First-principles data

compound  space group  case  functional  remark  substitution energy [eV]
Pt4SSe7  P3m1  Rh substituting for Pt (site 4 of 4), 1 in 12  PET-OMAD-S (machine-learned potential)  doubtful: it includes the strain energy of another functional's geometry  -0.33
monoclinic Sr2SiO4  -  Hf_Sr (8-fold site), 1 in every 8 substituted  r2SCAN meta-GGA  -  4.64
Mg3WO6  R-3  Ta_W (site 1 of 2), 1 in every 4 substituted  r2SCAN+D3(BJ)-ATM  -  0.13
ZrTi2NiSi4  Pm  W_Zr, 1 in every 4 substituted  HSE06 hybrid DFT  doubtful: it includes the strain energy of another functional's geometry  1.87
In2Si2O7  C2/m  Au_In, 1 in every 6 substituted  MS-B86bl  doubtful: it includes the strain energy of another functional's geometry  5.60
Ca2Al2O5  Fmmm  In_Al (4-fold site), 1 in every 8 substituted  r2SCAN+D3(BJ)  -  4.53
In3PAsSb  P-4m2  Mg_In (next to 2 As and 2 P), 1 in every 12 substituted  MACE-MPA-0 (machine-learned potential)  -  -0.47
ZrSe3  P21/m  Ru substituting for Zr, 1 in 8  PET-OMat-S (machine-learned potential)  doubtful: it includes the strain energy of another functional's geometry  4.88